DFT results

Compound & System & Functional & Remark & C_Q (e²qQ/h) of ¹⁷O [MHz] \\
\hline
amorphous In-Ga-Zn-O (In:Ga:Zn = 2:3:1) & O atom (bonded to 2 In and 2 Ga; 2.71 Å from the defect) at an O vacancy (charge +2; the missing O was bonded to 1 In and 2 Ga; nearest metals In at 2.2 Å, Ga at 2.2 Å, Ga at 2.3 Å, In at 3.4 Å and Zn at 3.4 Å) & HSE06 on r2SCAN geometries & such values missed their lab check; a learned potential made the glass & 3.98 \\